- SiN* ⟶ N* + Si* dissociation on the Si-terminated (111) facet of CoSi2: harmonic transition-state theory on r2SCAN+rVV10//rev-vdW-DF2 (remark: the same calculation in rev-vdW-DF2 missed its lab check on barriers; the surface itself rearranges) log10 of the forward rate constant in s⁻¹ (200 °C) -3.4, log10 of the forward rate constant in s⁻¹ (300 °C) -0.6, log10 of the forward rate constant in s⁻¹ (400 °C) 1.4, log10 of the backward rate constant in s⁻¹ (300 °C, per site at unit coverages) 5.6
- amorphous InGaZnO4 (a-InGaZnO4), O atom (of a hydroxyl; neighbours Zn at 1.99 Å (which has 4 O), Zn at 2.04 Å (6 O), In at 2.15 Å (6 O); H at 1.007 Å; 1.01 Å from the defect) at interstitial H (charge +1; as a hydroxyl; nearest metals Zn at 2.3 Å, Zn at 2.3 Å, Zn at 2.6 Å, Zn at 2.6 Å and In at 2.8 Å), 1 eV broadening, energies calibrated against the measured ZnO peak: r2SCAN with a full core hole (remark: such values missed their lab check; a learned potential made the glass) onset of the O K-edge absorption (where the cross-section reaches 0.25 Mb) 533.40 eV, centroid of the O K-edge absorption (over 528 to 548 eV) 540.09 eV, peak energy of the O K-edge absorption (1st of 5 peaks) 535.3 eV, peak energy of the O K-edge absorption (2nd of 5 peaks) 537.5 eV, peak energy of the O K-edge absorption (3rd of 5 peaks) 539.5 eV, peak energy of the O K-edge absorption (4th of 5 peaks) 540.9 eV
- adatom of H on free-standing monolayer WS2 (2H) under 4% biaxial tension: HSE06 (remark: a shallow level, mostly set by the cell's size; depends on the cell's size; the same atoms are lower as another defect; such values missed their lab check) transition level above valence band (+1/0) 0.88 eV, transition level below conduction band (+1/0) 0.50 eV, transition level relative to the vacuum level (+1/0) -5.01 eV
- tin-alloyed rutile TiO2 containing 1 Sn in place of Ti per 8 formula units, (110) film coherently strained to SnO2, space group Cm, ideal rutile axes with a ≤ b, single domain, constant strain, T = 0 K: LDA (remark: the same calculation in r2SCAN+rVV10 missed its lab check; the cell is polar, so this may be a frozen ferroelectric's response; undoped rutile TiO2 comes out much too soft) lowest principal static permittivity 55.2, middle principal static permittivity 79.6, highest principal static permittivity 89.6